{"compound": "gaseous BMe2(OEt)", "system": "name: ethoxydimethylborane", "method": "ωB97M-V without VV10//ωB97X-D3(BJ)", "dipole moment [D]": 1.36}
{"compound": "OH-covered Cu2O(100) (5.6 bridging OH per nm²), a model for native Cu oxide", "system": "reaction O-[C6H11]* + HfCl4 → O-HfCl3* + [C6H11]Cl at a full inhibitor layer of 3-hexyne (bound by hexyne + H* → C6H11*; 2.8 per nm²), 1.43 nm² surface unit cell", "method": "r²SCAN+rVV10", "remark": "an unconfirmed saddle", "reacting C-Cl distance at the transition state [Å]": 1.72}